monoclinic In₂Te₂BrI (Cm); rVV10; calculated E_gap: 0.89 eV